sodium orthoborate (Na$_3$BO$_3$) in No. 14
functional: DFT (r2SCAN)
mean Bader charge (Na): 0.87 e
mean Bader charge (B): 2.37 e
mean Bader charge (O): -1.66 e

CaCu$_4$Ge in No. 216
functional: DFT (r2SCAN)
mean Bader basin volume (Ca): 11.8 Å³
mean Bader basin volume (Cu): 13.8 Å³
mean Bader basin volume (Ge): 20.9 Å³

Sc2MoRu5B2 in P4/mbm
functional: DFT (r2SCAN)
unscreened plasma energy of free electrons: 3.63 eV
least unscreened plasma energy over polarisations: 2.67 eV
lowest plasmon: 17.12 eV
sunlight absorbed by an opaque piece: 43 %
daylight through a 10 nm film: 13 %
width of hyperbolic range: 0.00 eV

CuSeF$_6$ in No. 2
functional: r2SCAN+U
nearest neighbours (Cu–F): 1.90 Å
nearest neighbours (Se–F): 1.92 Å